Computed values

Formula & Symmetry & Case & Method & Remark & Result \\
\hline
SrCa2In2Ge & Cmcm, #63 & - & hybrid DFT (HSE06) & - & mean density of states in a window of roughly ±0.4 eV centred on EF 0.331 states/eV per atom \\
CdSiPAs & Cc, #9 & - & hybrid DFT (HSE06) & - & shortest interatomic distance 2.260 Å \\
RbInS2 & R-3m, #166 & - & AK13 & - & computed band gap 3.14 eV \\
ScZrTaO6 & P42nm, #102 & (100) surface plane, 9.6 Å film & TM & doubtful: it includes the strain energy of another functional's geometry & specific surface energy 1.34 J/m^2 \\